| Crystal | Symmetry | System | Theory | Remark | log10 of the equilibrium concentration of dissolved Ar in atoms per host atom at 100 °C | log10 of the equilibrium concentration of dissolved Ar in atoms per host atom at 400 °C | log10 of the equilibrium concentration of dissolved Ar in atoms per host atom at 800 °C |
|---|---|---|---|---|---|---|---|
| Cu | Fm-3m | Ar trapped at a vacancy, vacancies in equilibrium, under 1 bar of Ar, if no compound forms | RPBE on rescaled r2SCAN geometries | not checked against measurements | -85.2 | -50.0 | -33.7 |
| CuAl2 | I4/mcm | interstitial Ar, under 1 bar of Ar, if no compound forms | PBEsol on rescaled r2SCAN geometries | not checked against measurements; the small cell strains the interstitial, raising its energy | -87.1 | -51.4 | -34.7 |